Simulation summary

Nb3Mo3SnGe (space group #146) by LDA+SOC (remark: doubtful: it includes the strain energy of another functional's geometry) => energy of formation -0.22 eV/atom
LiHgBr3 (space group #12) by r2SCAN+D3(BJ) => volume 28.9 Å³/atom
V3PtB4 (space group #47) by hybrid DFT (HSE06) (remark: doubtful: it includes the strain energy of another functional's geometry) => energy of formation -0.77 eV/atom
Mg2CdHgTe4 (space group Pm) by DFT (r2SCAN) => energy of formation -0.64 eV/atom
Sc4HfZrN4 (space group #12) by hybrid DFT (HSE06) => bulk modulus 169 GPa
BaZnOPo (space group P63mc) by PET-MAD-S 1.6 (machine-learned potential) => volume 26.6 Å³/atom
RhCu2Zn3 (space group #123) by MACE-MPA-0 (machine-learned potential) => lowest optical phonon at the zone centre (negative if imaginary) 95.95 cm⁻¹
BaSrTiSe4 (space group #11) by r2SCAN+SOC => energy of formation -1.93 eV/atom
CoNi3Fe2 (space group P2/m) by DFT-PBEsol => net moment 1.46 μB/atom
Cd2Sn2AsP3 (space group C2) by hybrid DFT (HSE06) => density 4.996 g/cm³, mean distance to the nearest neighbour 2.546 Å, lattice constant a 13.12 Å, lattice constant b 5.971 Å, lattice constant c 6.000 Å, β of the conventional cell 117.0 °
Sr2Pd3 (space group Immm) by DFT (r2SCAN) => density of states within about 0.2 eV of the Fermi level 0.331 states/eV per atom, shear modulus (Hill average) 25.17 GPa, Young's modulus (Hill average) 67.14 GPa, Poisson's ratio (Hill average) 0.334, longitudinal speed of sound in a polycrystal 3.787 km/s, transverse speed of sound in a polycrystal 1.892 km/s
WAu5 (space group #10) by optB88-vdW => volume 17.8 Å³/atom